Computed values

crystal, space group, case, theory, remark, formation energy E_f [eV]
InGaAl3N5, Imm2, "neutral In-on-Al antisite (site 1 of 3), 50-atom cell, from the pure elements", r2SCAN+D3(BJ)-ATM, -, 3.30
In₅Al₂PAs₆, Imm2, "neutral interstitial H atom, 28-atom supercell, referenced to the pure elements", r2SCAN, -, 1.97
MgSc₂GeO₆, R3, "neutral interstitial O, 40-atom supercell, referenced to the pure elements", HSE06, doubtful: it includes the strain energy of another functional's geometry, 2.04
intermetallic Nb₇Mo, P4/mmm, "neutral Nb vacancy (site 3 of 4), 32-atom simulation cell, Nb-rich chemical potentials", r2SCAN+SOC, doubtful: it includes the strain energy of another functional's geometry, 2.93
intermetallic PtCuAl₂, Fm3̄m, "neutral Pt-on-Al antisite defect, 32-atom supercell, referenced to the pure elements", PET-OMat-S (machine-learned potential), -, -0.20
NaScAs₂O₇, C2, "neutral O vacancy (site 2 of 4), 33-atom supercell, referenced to the pure elements", HSE06, -, 2.47
Ca2MgPt7P3, I-4m2, "neutral Pt vacancy (site 2 of 4), 26-atom cell, from the pure elements", LDA, doubtful: it includes the strain energy of another functional's geometry, 1.90
calcium rhodium gallium germanide CaRh₂GaGe, I4mm, "neutral Rh-on-Ge antisite defect, 25-atom supercell, referenced to the pure elements", MACE-MPA-0 (machine-learned potential), -, 1.88
YCu3Al2, P6/mmm, "neutral Al-on-Cu antisite, 54-atom cell, from the pure elements", HSE06, doubtful: it includes the strain energy of another functional's geometry, -0.27
intermetallic V₂Al₃, C2/m, "neutral vanadium vacancy, 30-atom simulation cell, V-rich chemical potentials", r2SCAN, -, 2.22
Tl2CdGeSe4, I-42m, "neutral Tl vacancy, 32-atom cell, from the pure elements", PET-OMAD-S (machine-learned potential), -, 0.91
intermetallic LaNiBi, F4̄3m, "neutral Ni-on-Bi antisite defect, 24-atom supercell, referenced to the pure elements", r2SCAN, -, 3.65
Ge₂Si₉C, Cm, "neutral Si-on-Ge antisite defect (site 1 of 2), 48-atom supercell, referenced to the pure elements", PBEsol, doubtful: the cell isn't fully relaxed, -0.16
hafnium titanium copper silicide Hf₂TiCu₄Si₄, C2/m, "neutral Ti-on-Cu antisite defect, 33-atom supercell, referenced to the pure elements", r2SCAN+SOC, doubtful: it includes the strain energy of another functional's geometry, 0.65
intermetallic Mg₃Zn₂Sn, P4/mmm, "neutral Zn vacancy, 54-atom supercell, referenced to the pure elements", HSE06, doubtful: it includes the strain energy of another functional's geometry, 0.22
MgAs₂O₆, P3̄1m, "neutral interstitial As, 27-atom supercell, referenced to the pure elements", WC, doubtful: it includes the strain energy of another functional's geometry, 5.73